Simulation summary

Formula & Case & Theory & Remark & Result \\
\hline
reaction 3 Al(CH3CH(CH2)CH3)3(g) + 1/2 [Cu(Me-amd)]2(g) → CuAl2(s) + Al(CH3CH(CH2)CH3)2(Me-amd)(g) + 7 CH3C(CH2)CH3(g) + 7/2 H2(g) & Me-amd: N,N'-dimethylacetamidinate & RPBE//rev-vdW-DF2 & this method missed its lab check, putting depositions too far uphill & ZPE-uncorrected reaction energy (electronic energies only) 1.13 eV; free energy of reaction, ΔGr, at 200 °C and a partial pressure of 1 bar for each gas -5.48 eV; free energy of reaction, ΔGr, at 300 °C and a partial pressure of 1 bar for each gas -6.65 eV; free energy of reaction, ΔGr, at 400 °C and a partial pressure of 1 bar for each gas -7.83 eV \\
baddeleyite (zirconium(IV) oxide) & complex of a gallium-for-zirconium substitution and a nitrogen-for-oxygen substitution (Ga_Zr–N_O), lowest formation energy configuration for each q & HSE06 & the supercell may bias an open shell's anisotropy; not checked against measurements & change in defect formation energy at -1.5% volumetric strain under hydrostatic deformation, charge state +3, Fermi level at the VBM 96 meV; change in defect formation energy at +1.5% volumetric strain under hydrostatic deformation, charge state +3, Fermi level at the VBM -140 meV; E_form(ε_biax = -2%) − E_form(ε_biax = 0), (001) plane, q = +3, EF = EV -37 meV; E_form(ε_biax = +2%) − E_form(ε_biax = 0), (001) plane, q = +3, EF = EV -231 meV; formation energy relative to the unstrained crystal at -1% strain under [100] uniaxial stress, charge +3, Fermi energy at the valence band edge -1 meV; formation energy relative to the unstrained crystal at +1% strain under [100] uniaxial stress, charge +3, Fermi energy at the valence band edge -19 meV \\